* HfZrO4 (space group Pc), Pt on Hf's site, polar orthorhombic phase, Hf and Zr in alternate (001) planes, charge +1, spin 1/2, about C1 symmetry, nucleus: Hf with 7 O at 2.01 to 2.43 Å, 2.43 Å from the atom with the most spin: PBEsol on HSE06 geometries (remark: hardly checked against measurements for such a metal; the isotropic part lacks core polarization) Hf-177 isotropic HFCC -4.34 MHz, ¹⁷⁷Hf anisotropic hyperfine parameter b (A∥ = a + 2b) -0.20 MHz
* HfO2 (space group Pca21), Al on Hf's site next to Ta on Hf's site, charge -1, spin 1/2, about C1 symmetry, nucleus: Hf with 7 O at 2.03 to 2.29 Å, 3.46 Å from the atom with the most spin: r2SCAN on HSE06 geometries (remark: hardly checked against measurements for such a metal; the electron may be partly the host's own; the isotropic part lacks core polarization) Hf-177 isotropic HFCC 7.02 MHz, ¹⁷⁷Hf anisotropic hyperfine parameter b (A∥ = a + 2b) 0.29 MHz
* HfSiO4 (space group I41/amd), Ti on Hf's site next to a vacancy of O, charge +1, spin 1/2, about Cs symmetry, nucleus: Hf with 8 O at 2.11 to 2.27 Å, 3.62 Å from the atom with the most spin: PBEsol on HSE06 geometries (remark: hardly checked against measurements for such a metal; the isotropic part lacks core polarization) Hf-177 isotropic HFCC 12.3 MHz, ¹⁷⁷Hf anisotropic hyperfine parameter b (A∥ = a + 2b) 0.50 MHz